DFT results

According to PET-OMAD-S (machine-learned potential), the Ti2Ru (010) surface (space group Cmcm) (6.6 Å film) has an E_surf of 2.36 J/m².
At the SevenNet-0 (machine-learned potential) level, the (100) surface of SrNi4In2 (space group I4/mcm) (7.8 Å film) shows an E_surf of 0.95 J/m².
According to HSE12s, the Y2Rh2Zn (100) surface (space group C2/c) (19.1 Å film) (remark: doubtful: it includes the strain energy of another functional's geometry) has an E_surf of 1.32 J/m².
At the MEAM (force field) level, the (001) surface of PtCu4 (space group I4/m) (7.4 Å film) shows an E_surf of 1.60 J/m².
According to EAM (force field), the (110) surface of Co2Pt2Cu (space group Imm2) (8.5 Å film) has an E_surf of 2.24 J/m².
At the DFT (LDA) level, the ZrNi2Ge3 (001) surface (space group I4/mmm) (11.9 Å film) (remark: doubtful: it includes the strain energy of another functional's geometry) shows an E_surf of 1.58 J/m².
At the DFT-PBEsol level, the (001) surface of TaRh2 (space group I41/amd) (17.9 Å film) shows an E_surf of 2.90 J/m².
According to hybrid DFT (HSE06), the (001) surface of SrCaInN (space group Cmcm) (14.8 Å film) (remark: doubtful: it includes the strain energy of another functional's geometry) has an E_surf of 0.62 J/m².